Calculated properties

PBEsol ΔSCF on r2SCAN+rVV10 geometries predicts that an N atom (in C6H18N3Ti; bonded to 2 C and Ti, and to Ga of the surface) of the adsorbed product of the step O-H* + Ti(NMe2)4 → O-Ti(NMe2)3* + HNMe2 on amorphous InGaZnO₄ with 6.9 OH groups/nm² (at a coverage of 0.86/nm²) (remark: not checked against measurements; one small patch, and a learned potential made the glass; the surface is metastable, as it has a lower form; the product may have lower forms) has a N 1s core-level shift with respect to N bound to 2 C and Ti in gaseous Ti(NMe2)4 of 0.48 eV.
RPBE//rev-vdW-DF2 predicts that the reaction (EtCp)* → cyclo[C(CHCH3)CHCHCHCH]* + H* on Si-terminated NiSi2(111) (remark: not checked against measurements) has an energy of reaction with all species adsorbed separately of -0.09 eV.
r2SCAN+rVV10 predicts that the etch step (*Ge)SiCl3 + Cl(g) → *Ge• + SiCl4(g) (Cl• breaking the last Si-Ge back bond, from the Si side; once the site has reacted with 2 Cl2; Ge in place of two of the site's Si neighbours) on mono-Cl-terminated Si(100)-(2×1) (one Cl bonded to each dimer atom) (lateral cell area of 1.18 nm²) (remark: not checked against measurements; includes the strain of a crowded layer) has a product desorption energy of 0.33 eV.
r2SCAN+rVV10 predicts that an I atom (bonded to Hf; one of 4 alike) of intact adsorbed HfI4 on amorphous Si₃N₄ with areal densities of 4.3 × 10¹⁴ NH₂/cm² and 4.3 × 10¹⁴ NH/cm² (at a coverage of 0.86/nm²) (remark: one small patch, and a learned potential made the glass; the surface is metastable, as it has a lower form; at best metastable, as a reacted form is lower) has an interatomic distance between bonded I and Hf atoms of 2.86 Å and a z coordinate relative to the highest non-hydrogen atom of the slab without adsorbate of 0.9 Å.
r2SCAN+rVV10 gives a Si atom (bonded to 2 H, and to 2 Cu of the surface) of intact adsorbed SiH2I2 on clean Cu(111) (at a coverage of 1.14/nm²) (remark: partly dissociated, with a bond stretched by over 18%; at best metastable, as a reacted form is lower) an interatomic distance between bonded Si and H atoms of 1.49 Å, a shortest adsorbate–surface Si–Cu distance of 2.37 Å, a longest adsorbate–surface Si–Cu bond of 2.38 Å and a z coordinate relative to the highest non-hydrogen atom of the slab without adsorbate of 2.1 Å.
r2SCAN+rVV10//rev-vdW-DF2 gives the reaction CCCC* → CCC* + C* on Rh(111) (remark: not checked against measurements; the slab's lower magnetic state isn't used) an energy of reaction with all species adsorbed separately of -0.48 eV.
ωB97M-V/SMD//B3LYP-D4 predicts that the intermediate in the aqueous cleavage of the Si-O bond of Si(OH)3-OSi(OH)3 (a cluster model of SiO2) by HO2⁻ (keeping its O-O bond) (3 further explicit waters, etchant at 1 mol/L, associative path; at this point: adduct) has a WBI of the Si–O bond to the leaving group of 0.63, an IAO-derived charge of the silicon center of 1.86 e and a charge of the departing O atom in the intrinsic atomic orbital basis of -1.02 e.
harmonic transition-state theory on optB88-vdW//rev-vdW-DF2 predicts that the reaction RuCp2* + O* → Ru(cyclo[CCHCHCHCH])(Cp)* + OH* on Ru(0001) precovered with 5.0 O per nm² (simulation cell of 1.59 nm² in the surface plane) (remark: the same calculation in rev-vdW-DF2 missed its lab check on clean surfaces' barriers; only an estimate, as no saddle converged; may be too fast, as any rise to the separated fragments isn't counted) has a log10 of the forward rate constant in site⁻¹ s⁻¹ at 200 °C and unit coverages of 3.6, a log10 of the forward rate constant in site⁻¹ s⁻¹ at 300 °C and unit coverages of 5.2 and a log10 of the forward rate constant in site⁻¹ s⁻¹ at 400 °C and unit coverages of 6.3.
RPBE//r2SCAN+rVV10 gives the reaction O-HfI3* + H → O-HfI2* + HI (ligand's removal by a hydrogen atom; following O-H* + HfI4 → O-HfI3* + HI; the grafted Hf is bonded to one O and one OH of the surface) on hydroxylated α-cristobalite SiO₂(101) with 4.9 single silanols per nm² (1.63 nm² slab cell) (remark: not checked against measurements; no saddle was found) a maximum uphill energy along the full pathway through desorption, from any state to any later one of 0.31 eV.
LDA predicts that polar orthorhombic (Pca21) Hf0.5Zr0.5O2 ((111) film at +2% biaxial strain, one quasi-random Hf16Zr16O64 cell) (remark: not checked against measurements) has a ⟨ε^S⟩, static relative permittivity of 24.9, a through-thickness static dielectric constant at fixed strain of 23.6, a mean optical dielectric constant of 5.32, an εaa(0) at fixed strain, a being the long axis of 21.4, a clamped static relative permittivity along b of 27.6 and a polar-axis (c) static dielectric constant, strain-clamped of 25.8.
optB88-vdW//r2SCAN+rVV10 predicts that HfCl4 adsorbed on a full inhibitor layer of butanal (bound by butanal → C4H7O* + ½ H2; 5.9 per nm²), less one molecule per cell, on bare Mo(110) (1.54 nm² cell) (remark: not checked against measurements; the adsorbed precursor has a lower state, perhaps behind a barrier) has an adsorption energy of the intact molecule, negative when bound of -0.55 eV.
r2SCAN-D4//ωB97X-D3(BJ) predicts that the reaction SeHBr(g) + e⁻ → SeH⁺(g) + Br(g) + 2e⁻ (remark: not checked against measurements) has a reaction threshold energy from thermochemistry at 0 K of 11.96 eV.
optB88-vdW//rev-vdW-DF2 predicts that the decomposition of surface-bound AlHCl to surface-bound AlCl and hydrogen adatom on W(110) (remark: this method puts whole depositions too far uphill) has an energy of reaction with all species adsorbed separately of -0.13 eV.
ωB97M-V//ωB97X-D3(BJ) predicts that gaseous Ni(iPr-amd)⁺ (cation of: (N,N'-diisopropylacetamidinato)nickel) has a ground state multiplicity M of 3.
harmonic transition-state theory on optB88-vdW//rev-vdW-DF2 gives the elementary reaction TaNCl₃* + H* → TaNCl₂* + HCl* on ε-TaN(101̄1) with N termination (remark: the same calculation in rev-vdW-DF2 missed its lab check on barriers; probably too high; only an estimate, as no saddle converged; a reactant or product has no intact minimum) a log10 of the forward rate constant in site⁻¹ s⁻¹ at 200 °C and unit coverages of -17.8, a log10 of the forward rate constant in site⁻¹ s⁻¹ at 300 °C and unit coverages of -12.0 and a log10 of the forward rate constant in site⁻¹ s⁻¹ at 400 °C and unit coverages of -7.9.
r2SCAN + T-matrix gives Br on O's site in MgO (Fm-3m) (charge +1) (remark: not checked against measurements; the defect's scattering is probably a little low; a weak resonance can come from the cell's size) a phonon frequency at the scattering resonance of 5.1 THz.
B2GP-PLYP-D3(BJ)//ωB97X-D3(BJ) gives the electron-induced heterolytic cleavage SiFBr₂I → SiFBr₂⁺ + I⁻ in the gas phase (remark: not checked against measurements) a reaction threshold energy from thermochemistry at 0 K of 8.05 eV.
r²SCAN predicts that interstitial H in amorphous In-Ga-Zn oxide (In:Ga:Zn = 4:1:1) (charge -1, as a hydroxyl whose O is bonded to In at 2.11 Å, Zn at 2.12 Å, Zn at 2.42 Å, with the next O 1.81 Å from H) (remark: a learned potential made the glass; this method's wavenumbers just missed their lab check) has a ν_O-H (harmonic) of 3312 cm^-1, an O–H bond length of 0.985 Å and a net Bader charge of H of 0.59 e.
r2SCAN + Boltzmann transport with a constant mean free path predicts that hexagonal yttrium nickel phosphide YNiP (P6₃/mmc) (relaxed using the r2SCAN functional) (remark: not checked against measurements) has a [ρ(B) − ρ(0)]/ρ(0) (orbital, B ⊥ J, mean of three axes, Bλ = 100 T nm) of 0.34 %, a [ρ(B) − ρ(0)]/ρ(0) (orbital, B ⊥ J, mean of three axes, Bλ = 1000 T nm) of 13 %, an orbital Δρ∥/ρ0 averaged over three axes at Bℓ = 100 T·nm of 0.11 % and an orbital Δρ∥/ρ0 averaged over three axes at Bℓ = 1000 T·nm of 4.0 %.
ωB97M-V/SMD//B3LYP-D4 predicts that the intermediate in the aqueous cleavage of the Si-Si bond of Si(SiH3)2(OH)-SiH3 (a cluster model of silicon) by F⁻ (4 further explicit waters, etchant at 1 mol/L, associative path; at this point: adduct) has a bond order (Wiberg) of the Si–Si linkage to the departing fragment of 0.96, an IAO-derived charge of the silicon center of 0.50 e, a charge of the departing Si atom in the intrinsic atomic orbital basis of 0.39 e and a Wiberg bond index of the newly formed Si–F bond of 0.15.
LC-ωPBE-D3(BJ)/SMD//B3LYP-D4 gives the aqueous SiH₃-GeH₃ + HF reaction (Si–Ge cleavage, SiGe cluster model) (with 3 extra explicit water molecules and 1 M etchant, via an associative route) (remark: this method missed its lab check) a ΔG of the reactant complex vs. separated reactants (25 °C) of 28.7 kJ mol⁻¹, a first transition-state Gibbs energy referenced to infinitely separated reactants (silicon–fluorine bond formation and 2 hydrogen transfers, 25 °C) of 85.6 kJ mol⁻¹, a ΔG of the adduct intermediate with respect to the separate reactants at 25 °C of 83.5 kJ mol⁻¹, a ΔG‡ of TS2 (Si–Ge scission with 2 H transfers, 25 °C) measured from the separated reactants of 101.2 kJ mol⁻¹ and a free energy of the product complex with respect to the isolated reactants at 25 °C of -40.5 kJ mol⁻¹.
PBE0-D3(BJ)//ωB97X-D3(BJ) predicts that the gas-phase dissociative electron attachment e⁻ + RuCpMe(CO)2 → RuMe(CO)2⁻ + Cp (remark: not checked against measurements) has a reaction threshold energy from thermochemistry at 0 K of 2.23 eV.
B2GP-PLYP-D3(BJ)//ωB97X-D3(BJ) gives the gas-phase dissociative electron attachment e⁻ + HfCl2(NMe2)2 → HfCl2(NMe2)⁻ + NMe2 (remark: not checked against measurements) a reaction threshold energy from thermochemistry at 0 K of 3.41 eV.
RPBE on r2SCAN geometries predicts that an extra Zr atom in amorphous Ta36Si14N50 (relaxed from the largest voids, mean over sites) (remark: not checked against measurements; a learned potential made the glass; the glass settled further at some sites) has a heat of solution relative to bulk Zr of -1.56 eV.
PBE0-D3(BJ)/SMD//B3LYP-D4 predicts that the aqueous-phase reaction between HF and Si(OH)₂(SiH₃)₂ forming SiF(OH)₂(SiH₃) and SiH₄ (in pure water, 1 M undissociated molecules, continuum solvation only) (remark: checked against only a few measurements; the continuum hydrates HF too weakly) has a reaction Gibbs energy ΔrG at 25 °C of -140.1 kJ mol⁻¹.
HSE06 on r2SCAN geometries gives an In atom (bonded to 5 O; 3.73 Å from the defect) at an O vacancy (charge +2; the missing O was bonded to 1 In and 3 Ga; nearest metals In at 2.0 Å, Ga at 2.2 Å, Ga at 2.4 Å, Ga at 2.8 Å and Ga at 3.3 Å) in amorphous indium gallium oxide with an atomic In:Ga ratio of 1:5 (remark: such values missed their lab check, which had only other elements; a learned potential made the glass; includes a lasting rearrangement of the glass) a QCC C_Q for In-115 of 150 MHz.
PBEsol on HSE06 geometries gives an O vacancy with 2 La in place of 2 Hf beside it (charge +2; 1.0 Å into the monoclinic HfO2 from the interface; nearest its centre are La at 1.7 Å, La at 1.8 Å and O at 2.1 Å) in a stack of monoclinic HfO₂(001) slab supported on non-crystalline SiO₂ (remark: atoms' shifts narrowly missed their lab check; one small model of the interface) a defect-induced initial-state ΔEB(Si 2p) for one atom at a distance of 4.5 Å from the defect center of 1.39 eV.
r2SCAN ΔSCF on r2SCAN+rVV10 geometries gives a C atom (in C4F4; bonded to 2 F and C, and to O of the surface) of reacted hexafluorobutadiene (split into C4F4 (on O and Zr) and 2 × F (on Zr)) on clean monoclinic ZrO₂(1̄11) slab (at a coverage of 0.75/nm²) (remark: not checked against measurements; other products may be lower) a C 1s binding energy shift relative to C bonded to 2 F and C in gas-phase C₄F₆ of -0.02 eV, a ΔBE_initial-state(C 1s) vs. C bonded to 2 F and C in C₄F₆(g) of 1.05 eV and a final-state contribution to the C 1s core-level shift relative to C bonded to 2 F and C in gas-phase C₄F₆ of -1.07 eV.
r2SCAN+rVV10 predicts that TiCl₄ on the AlN(0001) surface with three F atoms per four top-layer Al (intact molecule, surface coverage 1.00 nm^-2) (remark: the slab has an unscreened polarization field; a bond of the surface opens) has a net QTAIM charge of the adsorbate of 0.00 e and a vacuum level shift ΔE_vac due to adsorption of 0.39 eV.
RPBE//rev-vdW-DF2 gives the reaction Al(CH3CH(CH2)CH3)* + H* → Al* + CH3CH(CH3)CH3* on Al-terminated RuAl(100) (remark: a lower minimum lies just before the saddle) an activation energy relative to the separately adsorbed reactants of 1.26 eV.
GGA-PBEsol gives MgZn2-type KNa₂ (relaxed using the r2SCAN functional) (remark: a lower, magnetic state may exist) a mean Fermi velocity vF of 7.14 ×10⁵ m/s.
RPBE predicts that the (213̄1)-twin boundary in A3-structured Hf (remark: not checked against measurements; may depend on the cell's size; the boundary is a wide layer) has a W_sep of 2.74 J/m2.